Mo$_2$GeC [P6$_3$/mmc], (10-11) slab / r2SCAN / surface energy 1.6 J/m²
Ba$_3$BN$_3$ [P4/mmm], (100) slab / r2SCAN / surface energy 0.5 J/m²
BaMn$_2$Bi$_2$ [P-3m1], (10-10) slab / r2SCAN+rVV10 / surface energy 0.7 J/m²
Li$_9$RhPt$_6$Al$_{20}$ [C2/m], (100) slab / r2SCAN+rVV10 / surface energy 1.2 J/m²